Computed values

## thermal ALD of NiSi on Ni/Si-terminated NiSi(010) (axes b < a < c) from NiCp(NO), then SiH3N(CH3)2, doses: 10 Pa for 2 s then 100 Pa for 10 s, with 5 s purges
a mean-field microkinetic model on rev-vdW-DF2 (worse than guessing on published processes) results
remark: this model missed its lab check; growth from the precursor alone may be false; the model has no sink for the precursor's carbon, so any that stays limits growth; saturation is unsure, as dense layers rebuild the surface; no growth of NiSi, with solid C favoured; that may be false, as this functional puts deposition too far uphill
net Ni growth per cycle (100 °C): 0.00 atoms/nm²
net Si growth per cycle (100 °C): 0.00 atoms/nm²